PET-MAD-S 1.6 (machine-learned potential) run on Mg5Ag6Cd (space group Immm) finished: enthalpy of formation = -0.20 eV/atom
r2SCAN run on Mg2Hf2Sc (space group I4/mmm) finished: enthalpy of formation = 0.07 eV/atom
r2SCAN run on Bi2RuAlO6 (space group R-3), +1% biaxial strain in the (0001) plane finished: unit-cell parameter a = 5.668 angstrom, length of lattice vector c = 12.76 angstrom, density ρ = 9.011 g cm⁻³, avg. NN distance r_NN = 2.031 angstrom, shortest Bi nearest-neighbour distance = 2.386 angstrom, maximum distance from Bi to its first-shell neighbors = 2.419 angstrom
rev-vdW-DF2 run on CuO2F (space group C2221) finished: volume per atom = 10.7 Å³/atom
evGW@r2SCAN run on Ga3AlN3P (space group R3m) finished: calculated min. direct gap = 1.155 eV
r2SCAN run on LaZr2Si (space group Cmcm) finished: density ρ = 5.837 g cm⁻³, avg. NN distance r_NN = 3.003 angstrom, unit-cell parameter a = 4.306 angstrom, b-axis lattice constant = 21.43 angstrom, length of lattice vector c = 4.309 angstrom, average distance from the Si site to its 9 nearest neighbors = 3.101 angstrom
PBEsol run on Ag3BiSe4 (space group I-42m) finished: enthalpy of formation = -0.03 eV/atom
HSE06+D3 run on Sc2S3 (space group R-3m) finished: calculated min. direct gap = 3.324 eV, median of the energy distribution of optical transitions = 6.049 eV [measured: Sc2S3 (Fddd): band gap 2.8 eV]
HISS run on Ti3AsO2 (space group P-3m1) finished: lowest zone-center optical phonon frequency (negative if imaginary) = 119.1 cm⁻¹
r2SCAN run on 15R-SiC, [11-20]–[1-100] shear strain: +0.75% finished: harmonic mean of the directional hole effective masses = 0.595 m₀, strain-induced change in total energy = 0.379 meV atom⁻¹, shear stress = 1.568 GPa [measured: SiC (6H, P63mc): hole mass 1 m_e (p-type, Hall measurements)]
LDA run on Mn2GeAl (space group P4/mmm) finished: magnetization M = 0.66 μB/atom
PBEsol run on ordered Ba0.5SrCa0.5SnTiO6 (space group R3m) finished: enthalpy of formation = -2.77 eV/atom